1. N migration along the Ti-terminated Ir(111)/TiN(111) coincidence interface, 16:13 surface unit cells, twist angle 13.9°, in-plane strain in TiN of 0.8% and 0.8%: RPBE (remark: the same calculation in r2SCAN missed its lab check; an idealized interface) energy of substitutional N above the most favourable N configuration there 0.81 eV, energy of the N interstitial relative to the lowest-energy N configuration there 0.00 eV
2. N diffusion along the coincidence interface of Cu(111) with Ru(0001), matched at 13:12 surface cells, rotated by 16.1°, Ru strained by -2.7% and -2.7%: RPBE (remark: the same calculation in r2SCAN missed its lab check; an idealized interface; metastable, as the host can rebuild around the defect) energy of substitutional N above the most favourable N configuration there 0.67 eV